Calculated properties

Compound; Symmetry; Theory; ΔE(VB1–VB2) [eV]
Y3(SeO3)4F; P63; DFT-r2SCAN; 0.00
Cs2HfTe3; Cmcm; r2SCAN+rVV10; 0.08
C2H5N2Cl; No. 36; r2SCAN+rVV10; 0.00
Rb3Al2H9; No. 194; DFT-r2SCAN; 0.00
In2USnO8; No. 65; DFT-r2SCAN; 0.10
C8H15Cl3N2O4; P21; r2SCAN+rVV10; 0.00
C6H3O2NCl2; No. 2; r2SCAN+rVV10; 0.26
Cs2KCdF5; No. 71; DFT-r2SCAN; 0.10
Sr2CaTe3; No. 164; r2SCAN+rVV10; 0.00
LaB2O4Br; P-1; DFT-r2SCAN; 0.61
Cs4RbCl5; I4/mmm; r2SCAN+rVV10; 0.00
NaBaAsS3; P21/c; r2SCAN+rVV10; 0.00
Sr4Ta2O9; No. 176; DFT-r2SCAN; 0.00
K2SnCl4F2; No. 12; r2SCAN+rVV10; 0.34
NaCoS2; No. 164; DFT-r2SCAN; 0.01
Ba3Sb4O; No. 14; r2SCAN+rVV10; 0.00
Er3Au3Sb4; I-43d; DFT-r2SCAN; 0.00
C10H12O3; No. 2; r2SCAN+rVV10; 0.00
NaCdAsO4; No. 62; DFT-r2SCAN; 0.00
C8H13ClN4O3; C2; r2SCAN+rVV10; 0.00
CdInAsS; No. 160; r2SCAN+rVV10; 0.00
Tl2Y2Te3S; P3m1; r2SCAN+rVV10; 0.43
C3H6ClN3; P21/c; r2SCAN+rVV10; 0.00
KRhF4; No. 14; DFT-r2SCAN; 0.00
PrAl3(BO3)4; C2/c; DFT-r2SCAN; 0.00
C8H9N5O2S; No. 2; r2SCAN+rVV10; 0.10
Na2SnGe2O6(OH)2; No. 2; DFT-r2SCAN; 0.15
Pb2In(PO4)(P2O7); P21/c; DFT-r2SCAN; 0.00
KAgTiF6; No. 149; DFT-r2SCAN; 0.00
ZnCo2Se4; No. 227; DFT-r2SCAN; 0.00
lithium tantalate; No. 198; DFT-r2SCAN; 0.00
PbFCl-type NdSF; -; DFT-r2SCAN; 0.00